DFT results

BaPd2Sn [Pnma], (001) surface by r²SCAN -> surface energy 0.68 J/m²
MgSc2Te4 [Pnma] by r2SCAN+rVV10 -> shear modulus 23 GPa, Young's modulus 59 GPa
YTaN2 [Pnma] by r²SCAN -> density 9.86 g/cm³, energy above competing phases 26 meV/atom, cohesive energy 7.05 eV/atom, states at Fermi level 0.10 per eV per atom
SnGe15Si8 [P-42m] by r²SCAN -> bulk modulus 78 GPa
Ag4Au9Ga2 [P31m] by r²SCAN -> density 15.04 g/cm³, energy above competing phases 74 meV/atom, cohesive energy 3.23 eV/atom, states at Fermi level 0.30 per eV per atom
AgHgCdGaS4 [Pc] by r²SCAN -> formation energy -0.57 eV per atom
TiWFe4BeSi [I41md], (110) surface, no spin by r²SCAN -> work function 4.68 eV
LaHf2N3 [P-3m1], face: (0 0 1) by r²SCAN -> surface energy of the lowest termination of (001) 1.69 J/m², work function of the lowest termination of (001) 3.12 eV
BiAsO3 [P21/c] by optB86b-vdW -> formation energy -1.37 eV per atom
SrIn2As2 [P6_3/mmc] by the study of doping limits (r2SCAN, against HSE06's band edges) -> p-type doping limit above the valence-band top -1.11 eV, n-type doping limit below the conduction-band bottom -0.61 eV
Ca3Dy2O6 [C2/m], (10-1) surface by r²SCAN (remark: 4f levels left out) -> ionization potential 4.63 eV
Pd4CuAg [P-3m1], (0001) surface by r²SCAN -> surface energy 1.33 J/m²
AlHfTaO6 [Pbcn], (130) surface by r²SCAN -> surface energy 1.37 J/m²
Y2CoIn [P4/mmm] by r²SCAN -> bulk modulus 67 GPa
chalcopyrite MgSiP2 [I-42d], interstitial hydrogen by r²SCAN (remark: may include the filling of a band) -> binding energy of one added H atom -1.79 eV
Li6MgCd3Sb2O12 [P2] by r²SCAN -> net magnetic moment 0.00 μB per atom